{"formula": "rocksalt hafnium mononitride", "sg": "Fm-3m", "case": "-3% uniaxial strain parallel to [001]", "xc": "GGA-PBEsol", "remark": "without LO-TO splitting", "highest optical phonon frequency at Γ [1/cm]": 604}